1. C15 Cr2Nb, Ta substituting for Nb, 25% Ta: DFT-PBEsol lattice constant a 6.862 Å, mean distance from the doped site to its 16 nearest neighbours 2.874 Å, change in volume per atom -0.116 %
2. alpha-Si3N4 [P31c], O substituting for N (site 1 of 4), 1 in 16: DFT-PBE lattice constant a 7.878 Å, lattice constant c 5.709 Å, mean distance from the doped site to its 3 nearest neighbours 1.898 Å, change in volume per atom 2.019 %
3. orthorhombic Cd4PbSe5 [Imm2], Al substituting for Cd (site 2 of 2), 25% Al: DFT (LDA) lattice constant a 4.109 Å, lattice constant b 22.91 Å, lattice constant c 5.780 Å, mean distance from the doped site to its 4 nearest neighbours 2.418 Å, change in volume per atom -6.830 %
4. rhombohedral AlBP2 [R3m], Ge substituting for B, 1 in 7: DFT-PBEsol lattice constant a 3.565 Å, lattice constant c 17.94 Å, mean distance from the doped site to its 4 nearest neighbours 2.422 Å, change in volume per atom 3.680 %
5. monoclinic Mg2N6Si3Zn [Cm]: DFT-PBE lattice constant a 5.344 Å, lattice constant b 9.255 Å, lattice constant c 5.604 Å, density 3.567 g/cm³, mean distance to the nearest neighbour 1.790 Å, β of the conventional cell 108.6 °
6. trigonal NbS8Sn2Ti [P3m1], In substituting for Sn (site 2 of 2), 1 in 6: PBE+D3(BJ) lattice constant a 3.510 Å, lattice constant c 22.82 Å, mean distance from the doped site to its 6 nearest neighbours 2.580 Å, change in volume per atom -0.529 %
7. tetragonal FeNi2 [I4/mmm], Mn substituting for Fe, 1 in 9: DFT-PBEsol lattice constant a 2.477 Å, lattice constant c 10.44 Å, mean distance from the doped site to its 12 nearest neighbours 2.482 Å, change in volume per atom 0.318 %
8. triclinic ordered LiBr0.75Cl0.25 [P1]: DFT-PBE lattice constant a 9.427 Å, lattice constant b 9.427 Å, lattice constant c 9.427 Å
9. half-Heusler CuMgSn, Cd substituting for Mg, 1 in 8: DFT (r2SCAN) lattice constant a 6.188 Å, mean distance from the doped site to its 4 nearest neighbours 2.693 Å, change in volume per atom 0.563 %
10. Co4SiGe3 [R3], under -1% of biaxial strain in the (0001) plane ({111} on the underlying cubic axes): DFT-PBEsol lattice constant a 6.351 Å, lattice constant c 7.882 Å
11. orthorhombic ordered Si0.5Sn0.5 [Imm2]: DFT (r2SCAN) lattice constant a 4.248 Å, lattice constant b 7.354 Å, lattice constant c 7.321 Å, density 4.263 g/cm³, mean distance to the nearest neighbour 2.482 Å, shortest distance between two atoms other than H 2.371 Å
12. monoclinic Ge6Si [C2/m], As substituting for Ge (site 4 of 6), 1 in 36: DFT (r2SCAN) lattice constant a 6.944 Å, lattice constant b 3.998 Å, lattice constant c 22.84 Å, mean distance from the doped site to its 4 nearest neighbours 2.480 Å, change in volume per atom 0.680 %